Formula & Symmetry & Theory & Result \\
\hline
AgPdSnSe4 & Imma & DFT-r2SCAN & ΔE$_{f}$ -0.34 eV/atom \\
K$_{5}$PaS$_{5}$ & C2/m & r²SCAN+rVV10 & average QTAIM atomic volume of K 21.8 Å3; average QTAIM atomic volume of Pa 19.8 Å3; average QTAIM atomic volume of S 37.3 Å3 \\
P$_{4}$Pd$_{4}$Ti$_{3}$ & Pm & DFT-r2SCAN & average QTAIM atomic volume of Ti 9.9 Å3; average QTAIM atomic volume of Pd 16.8 Å3; average QTAIM atomic volume of P 17.9 Å3 \\
AuRhTa$_{2}$ & I4/mmm & DFT-r2SCAN & reflectance at 450 nm 50 %; reflectance at 550 nm 60 %; reflectance at 633 nm 64 %; reflectance at 650 nm 65 % \\
IrO$_{6}$RbTe & P312 & r²SCAN shifted to the HSE06 gap & calculated absorption edge offset above E$_{g}$ 0.15 eV; direct optical absorption onset E$_{onset}$ at 10 μm⁻¹ 1.81 eV; coefficient of direct absorption for 589 nm light 18 per μm; η$_{max}$ of an ideal 0.5 μm thick solar cell (direct transitions only) 20.4 % \\
Zr2Fe2Ge2C & C2/m & DFT-r2SCAN & maximum integrated spin magnetization within an atomic sphere 2.25 μB \\
Cs3Bi2P3S12 & P21/c & r²SCAN+rVV10 & average electron effective mass 1.50 mₑ \\
I$_{3}$O$_{9}$Yb & P2$_{1}$/c & DFT-HSE06 & calculated band gap 4.36 eV \\
AlLa$_{5}$ & Cmmm & DFT-r2SCAN & real dielectric function ε$_{1}$(633 nm) -16; imaginary part of the dielectric function at 633 nm 23 \\
CaIn$_{3}$Sc$_{2}$ & P4/mmm & DFT-r2SCAN & unscreened Drude plasma energy 3.34 eV; minimum unscreened plasma energy over polarizations 2.40 eV; lowest plasmon energy ħω_pl 12.15 eV; total solar absorptance of an opaque surface 42 %; daylight transmission at 10 nm thickness 22 %; hyperbolic window width 0.00 eV \\
gadolinium digermanate & P$\bar{1}$ & DFT-r2SCAN & ΔE$_{f}$ -2.77 eV/atom \\
Hf$_{2}$Ir$_{4}$ScZn & R$\bar{3}$m & DFT-r2SCAN & saturation magnetization 0.079 T; electron spin polarisation at ε$_{F}$ 63 % \\
Ca$_{5}$CrN$_{5}$ & Pbcm & r²SCAN shifted to the HSE06 gap & calculated absorption edge offset above E$_{g}$ 0.05 eV; direct optical absorption onset E$_{onset}$ at 10 μm⁻¹ 1.77 eV; coefficient of direct absorption for 589 nm light 13 per μm; η$_{max}$ of an ideal 0.5 μm thick solar cell (direct transitions only) 26.7 % \\
AlNbPt$_{6}$ & P4/mmm & DFT-r2SCAN & ρλ product along the least favorable axis 48.2 ×10⁻¹⁶ Ω m² \\
NaNpO$_{4}$ & Cmmm & r²SCAN shifted to the HSE06 gap & long-wavelength index of refraction 2.15; high-frequency relative permittivity 4.64; 589 nm refractive index 2.30; long-wavelength birefringence 0.614; birefringence at 589 nm 0.801; Abbe coefficient 8.3 \\
KEuCu2Te4 & P4mm & r²SCAN+rVV10 & Eu 5d partial density of states at the Fermi level per eV per Eu atom 0.068; Eu 4f partial density of states at the Fermi level per eV per Eu atom 2.23; Cu 3d partial density of states at the Fermi level per eV per Cu atom 0.13; Te 5s partial density of states at the Fermi level per eV per Te atom 0.014; Te 5p partial density of states at the Fermi level per eV per Te atom 0.30 \\